Computed values

Formula	Space group	Case	Theory	Net magnetic moment [μB/atom]
Ni-Co-Al compound NiCoAl	F-43m	(001) in-plane biaxial strain of -0.75%	PBEsol	0.36
WReS4	P-6m2	-	PBE	0.00